Computed values

HfSi2 (Cmcm, no. 63), random distribution of hafnium vacancies, 18% of Hf sites, equivalent to 5.9 per 100 total lattice sites by PBEsol => density of states at the Fermi level 0.27 states/(eV atom)